First-principles data

La3Cu2Zn in P4/mmm | r²SCAN | bulk modulus B_0 54 GPa
Na2BaPbO4 in I-42m | r²SCAN | Ba 5p electron count per atom (filled states) 5.9 | occupied Ba 5p band center relative to the valence band maximum -10.53 eV | Pb 6s electron count per atom (filled states) 1.0 | occupied Pb 6s band center relative to the valence band maximum -5.98 eV | Pb 6p electron count per atom (filled states) 1.0 | occupied Pb 6p band center relative to the valence band maximum -2.14 eV
Ca5Sb3Br in P6_3/mcm | r2SCAN+rVV10 | Sb 5s electron count per atom (filled states) 1.8 | occupied Sb 5s band center relative to the valence band maximum -9.47 eV | Sb 5p electron count per atom (filled states) 4.9 | occupied Sb 5p band center relative to the valence band maximum -2.55 eV | Br 4p electron count per atom (filled states) 5.7 | occupied Br 4p band center relative to the valence band maximum -6.19 eV
Ta2Mo5 in R-3m | r²SCAN | computed band-gap energy 0.00 eV